{"formula": "tetragonal Hf2GeSiO8", "sg": "I-4, #82", "case": "neutral vacancy on the hafnium sublattice (V(Hf)) (site 2 of 2), 24-atom cell, from the pure elements", "xc": "DFT-PBE", "formation energy [eV]": 16.39}
{"formula": "(001)-oriented G-phase MnAl12 surface", "case": "3.7 Å film", "xc": "DFT (r2SCAN)", "density of states within about 0.2 eV of the Fermi level [states/eV per atom]": 0.466, "spin polarisation near the Fermi level [%]": -30.94, "largest spin moment on one atom [μB]": 3.285}
{"formula": "W2MoC3", "sg": "P-6m2", "case": "B substituting for C (next to 6 W), 1 in 12", "xc": "PET-OMat-S (machine-learned potential)", "substitution energy [eV]": 0.47}
{"formula": "monoclinic Al2Ga4P3As3", "sg": "Cm, #8", "xc": "SevenNet-0 (machine-learned potential)", "shear modulus (Hill average) [GPa]": 30.96, "Young's modulus (Hill average) [GPa]": 81.13, "highest zone-centre vibration of the computed cell [cm⁻¹]": 381.3, "energy of mixing from Ga2PAs and Al2PAs in the P3m1 structure [meV/atom]": -6.454, "Poisson's ratio (Hill average)": 0.310, "Vickers hardness (empirical estimate) [GPa]": 4.675}
{"formula": "(11-20)-oriented hexagonal LiZnSb surface", "sg": "P6_3mc, #186", "case": "4.3 Å film", "xc": "HSE06@PBE", "electron affinity [eV]": 3.11}
{"formula": "YScGeSiO7", "sg": "P1", "xc": "hybrid DFT (HSE06)", "calculated band gap [eV]": 6.27}
{"formula": "(11-20)-oriented rhombohedral KLuF4 surface", "sg": "R-3m, #166", "case": "3.9 Å film", "xc": "DFT-PBE", "surface energy [J/m²]": 0.21}
{"formula": "(11-20)-oriented rhombohedral Al2PAs surface", "sg": "R-3m, #166", "case": "12.7 Å film", "xc": "RPBE", "calculated band gap [eV]": 0.00}
{"formula": "Tl2PbSnTe4", "sg": "C2/m", "case": "(100) surface, 7.4 Å film", "xc": "DFT-PBEsol", "surface energy [J/m²]": 0.35}
{"formula": "hexagonal InGaS2", "sg": "P6_3mc, #186", "case": "isolated sheet, 3 layers", "xc": "PBE+D3(BJ)", "remark": "doubtful", "electron affinity [eV]": 5.12}
{"formula": "orthorhombic Ca3AsSb", "sg": "Pmm2, #25", "case": "under -1% of biaxial strain in the (001) plane (on the ordered crystal's own axes)", "xc": "DFT-PBE", "lattice constant a [Å]": 4.745, "lattice constant b [Å]": 5.235, "lattice constant c [Å]": 7.285}
{"formula": "SnGeSSe", "sg": "R3m", "case": "(11-20) surface, 4.0 Å film", "xc": "DFT (r2SCAN)", "electron affinity [eV]": 3.67}